rhombohedral NdOBr [R-3m] (temperature: 300) was studied in r2SCAN+rVV10, where its lattice thermal conductivity in r2SCAN with dispersion forces at 300 K in the best direction equals 15.1 W/(m K), its mean lattice thermal conductivity with one isotope of each element at 300 K by the Boltzmann equation in r2SCAN equals 10.74 W/(m K), its share of the heat-carrying phonons' scattering that is by four-phonon collisions at 300 K by the Boltzmann equation in r2SCAN equals 7 % and its free path beyond which half of the heat is carried at 300 K by the Boltzmann equation in r2SCAN equals 59.7 nm.
Within r2SCAN+D4, trigonal AlSiTe3 [P-31m] (temperature: 300) is found to have a lattice thermal conductivity in r2SCAN with dispersion forces at 300 K in the best direction of 6.5 W/(m K), a ratio of the lattice thermal conductivity in r2SCAN with dispersion forces at 300 K in the best direction to that in the worst of 6.5, a mean lattice thermal conductivity with one isotope of each element at 300 K by the Boltzmann equation in r2SCAN of 4.81 W/(m K), a mean width of the phonons, as a share of their frequency, in r2SCAN with dispersion forces at 300 K of 2.0 %, a share of the heat-carrying phonons' scattering that is by four-phonon collisions at 300 K by the Boltzmann equation in r2SCAN of 8 % and a free path beyond which half of the heat is carried at 300 K by the Boltzmann equation in r2SCAN of 55.8 nm.
Within r2SCAN+rVV10, trigonal Zr2NS2Cl [P-3m1] (temperature: 300) is found to have a lattice thermal conductivity in r2SCAN with dispersion forces at 300 K in the best direction of 15.6 W/(m K), a mean lattice thermal conductivity with one isotope of each element at 300 K by the Boltzmann equation in r2SCAN of 11.10 W/(m K), a share of the heat-carrying phonons' scattering that is by four-phonon collisions at 300 K by the Boltzmann equation in r2SCAN of 7 % and a free path beyond which half of the heat is carried at 300 K by the Boltzmann equation in r2SCAN of 46.3 nm.
Within r2SCAN+rVV10, trigonal PdPt2S6 [P-3m1] (temperature: 300) is found to have a lattice thermal conductivity in r2SCAN with dispersion forces at 300 K in the best direction of 106.8 W/(m K), a lattice thermal conductivity in its worst direction at 300 K by the Boltzmann equation in r2SCAN of 1.41 W/(m K), a ratio of the lattice thermal conductivity in r2SCAN with dispersion forces at 300 K in the best direction to that in the worst of 75.9, a mean lattice thermal conductivity with one isotope of each element at 300 K by the Boltzmann equation in r2SCAN of 76.91 W/(m K), a mean width of the phonons, as a share of their frequency, in r2SCAN with dispersion forces at 300 K of 0.3 % and a share of the lattice thermal conductivity that is tunnelling between modes at 300 K by the Boltzmann equation in r2SCAN of 0.0 %.
trigonal PdHfS4 [P-3m1] (temperature: 300) was studied in r2SCAN+rVV10, where its lattice thermal conductivity in r2SCAN with dispersion forces at 300 K in the best direction equals 51.2 W/(m K), its mean lattice thermal conductivity with one isotope of each element at 300 K by the Boltzmann equation in r2SCAN equals 37.36 W/(m K), its share of the heat-carrying phonons' scattering that is by four-phonon collisions at 300 K by the Boltzmann equation in r2SCAN equals 6 % and its free path beyond which half of the heat is carried at 300 K by the Boltzmann equation in r2SCAN equals 109.5 nm.
rhombohedral SmOI [R-3m] (temperature: 300) was studied in r2SCAN+rVV10, where its lattice thermal conductivity in r2SCAN with dispersion forces at 300 K in the best direction equals 12.3 W/(m K), its mean lattice thermal conductivity with one isotope of each element at 300 K by the Boltzmann equation in r2SCAN equals 8.79 W/(m K), its share of the heat-carrying phonons' scattering that is by four-phonon collisions at 300 K by the Boltzmann equation in r2SCAN equals 6 % and its free path beyond which half of the heat is carried at 300 K by the Boltzmann equation in r2SCAN equals 50.3 nm.
monoclinic HfSe2S [P21/m] (temperature: 300) was studied in r2SCAN+D4, where its lattice thermal conductivity in r2SCAN with dispersion forces at 300 K in the best direction equals 3.4 W/(m K), its mean lattice thermal conductivity with one isotope of each element at 300 K by the Boltzmann equation in r2SCAN equals 1.93 W/(m K), its mean width of the phonons, as a share of their frequency, in r2SCAN with dispersion forces at 300 K equals 6.3 %, its share of the lattice thermal conductivity that is tunnelling between modes at 300 K by the Boltzmann equation in r2SCAN equals 7 %, its share of the heat-carrying phonons' scattering that is by four-phonon collisions at 300 K by the Boltzmann equation in r2SCAN equals 24 % and its free path beyond which half of the heat is carried at 300 K by the Boltzmann equation in r2SCAN equals 5.3 nm.
tetragonal SmOBr [P4/nmm] (temperature: 300) was studied in r2SCAN+rVV10, where its lattice thermal conductivity in r2SCAN with dispersion forces at 300 K in the best direction equals 9.1 W/(m K), its mean lattice thermal conductivity with one isotope of each element at 300 K by the Boltzmann equation in r2SCAN equals 6.63 W/(m K), its share of the heat-carrying phonons' scattering that is by four-phonon collisions at 300 K by the Boltzmann equation in r2SCAN equals 9 % and its free path beyond which half of the heat is carried at 300 K by the Boltzmann equation in r2SCAN equals 20.1 nm.
trigonal Tm2PtO2S2Cl2 [P-3m1] (temperature: 300) was studied in r2SCAN+rVV10, where its lattice thermal conductivity in r2SCAN with dispersion forces at 300 K in the best direction equals 54.4 W/(m K), its mean lattice thermal conductivity with one isotope of each element at 300 K by the Boltzmann equation in r2SCAN equals 37.44 W/(m K), its share of the heat-carrying phonons' scattering that is by four-phonon collisions at 300 K by the Boltzmann equation in r2SCAN equals 5 %, its free path beyond which half of the heat is carried at 300 K by the Boltzmann equation in r2SCAN equals 166.0 nm, its lattice thermal conductivity along a at 300 K by the Boltzmann equation in r2SCAN equals 54.40 W/(m K) and its lattice thermal conductivity along b at 300 K by the Boltzmann equation in r2SCAN equals 54.40 W/(m K).
rhombohedral LaGaGeI [R-3m] (temperature: 300) was studied in r2SCAN+D4, where its lattice thermal conductivity in r2SCAN with dispersion forces at 300 K in the best direction equals 6.2 W/(m K), its lattice thermal conductivity in its worst direction at 300 K by the Boltzmann equation in r2SCAN equals 0.72 W/(m K), its ratio of the lattice thermal conductivity in r2SCAN with dispersion forces at 300 K in the best direction to that in the worst equals 8.6, its mean lattice thermal conductivity with one isotope of each element at 300 K by the Boltzmann equation in r2SCAN equals 4.42 W/(m K), its mean width of the phonons, as a share of their frequency, in r2SCAN with dispersion forces at 300 K equals 1.2 % and its share of the lattice thermal conductivity that is tunnelling between modes at 300 K by the Boltzmann equation in r2SCAN equals 2 %.
La2GeBr2 [P-3m1] (temperature: 300) was studied in r2SCAN+D4, where its lattice thermal conductivity in r2SCAN with dispersion forces at 300 K in the best direction equals 5.7 W/(m K), its lattice thermal conductivity in its worst direction at 300 K by the Boltzmann equation in r2SCAN equals 0.77 W/(m K), its ratio of the lattice thermal conductivity in r2SCAN with dispersion forces at 300 K in the best direction to that in the worst equals 7.3, its mean lattice thermal conductivity with one isotope of each element at 300 K by the Boltzmann equation in r2SCAN equals 4.07 W/(m K), its mean width of the phonons, as a share of their frequency, in r2SCAN with dispersion forces at 300 K equals 1.2 % and its share of the lattice thermal conductivity that is tunnelling between modes at 300 K by the Boltzmann equation in r2SCAN equals 2 %.
trigonal ZrBrCl [P-3m1] (temperature: 300) was studied in r2SCAN+rVV10, where its lattice thermal conductivity in r2SCAN with dispersion forces at 300 K in the best direction equals 25.4 W/(m K), its mean lattice thermal conductivity with one isotope of each element at 300 K by the Boltzmann equation in r2SCAN equals 18.22 W/(m K), its mean width of the phonons, as a share of their frequency, at 300 K by the Boltzmann equation in r2SCAN equals 0.5 % and its free path beyond which half of the heat is carried at 300 K by the Boltzmann equation in r2SCAN equals 56.9 nm.
Within r2SCAN+rVV10, NbS2Cl2 [Cc] (temperature: 300) is found to have a lattice thermal conductivity in r2SCAN with dispersion forces at 300 K in the best direction of 9.2 W/(m K), a mean lattice thermal conductivity with one isotope of each element at 300 K by the Boltzmann equation in r2SCAN of 5.74 W/(m K), a share of the heat-carrying phonons' scattering that is by four-phonon collisions at 300 K by the Boltzmann equation in r2SCAN of 6 % and a free path beyond which half of the heat is carried at 300 K by the Boltzmann equation in r2SCAN of 50.6 nm.
Within r2SCAN+rVV10, GaZrS3 [P3m1] (temperature: 300) is found to have a lattice thermal conductivity in r2SCAN with dispersion forces at 300 K in the best direction of 20.5 W/(m K), a mean lattice thermal conductivity with one isotope of each element at 300 K by the Boltzmann equation in r2SCAN of 14.59 W/(m K), a share of the heat-carrying phonons' scattering that is by four-phonon collisions at 300 K by the Boltzmann equation in r2SCAN of 8 % and a free path beyond which half of the heat is carried at 300 K by the Boltzmann equation in r2SCAN of 71.8 nm.
Within r2SCAN+rVV10, trigonal MgAl2Sb2Se4 [P-3m1] (temperature: 300) is found to have a lattice thermal conductivity in r2SCAN with dispersion forces at 300 K in the best direction of 11.0 W/(m K), a mean lattice thermal conductivity with one isotope of each element at 300 K by the Boltzmann equation in r2SCAN of 7.89 W/(m K), a share of the heat-carrying phonons' scattering that is by four-phonon collisions at 300 K by the Boltzmann equation in r2SCAN of 11 %, a free path beyond which half of the heat is carried at 300 K by the Boltzmann equation in r2SCAN of 33.1 nm, a lattice thermal conductivity along a at 300 K by the Boltzmann equation in r2SCAN of 10.99 W/(m K) and a lattice thermal conductivity along b at 300 K by the Boltzmann equation in r2SCAN of 10.99 W/(m K).
Within r2SCAN+rVV10, monoclinic TaOIBr [C2/m] (temperature: 300) is found to have a lattice thermal conductivity in r2SCAN with dispersion forces at 300 K in the best direction of 19.4 W/(m K), a lattice thermal conductivity in its worst direction at 300 K by the Boltzmann equation in r2SCAN of 1.10 W/(m K), a ratio of the lattice thermal conductivity in r2SCAN with dispersion forces at 300 K in the best direction to that in the worst of 17.7, a mean lattice thermal conductivity with one isotope of each element at 300 K by the Boltzmann equation in r2SCAN of 11.51 W/(m K), a mean width of the phonons, as a share of their frequency, in r2SCAN with dispersion forces at 300 K of 1.2 % and a share of the lattice thermal conductivity that is tunnelling between modes at 300 K by the Boltzmann equation in r2SCAN of 1 %.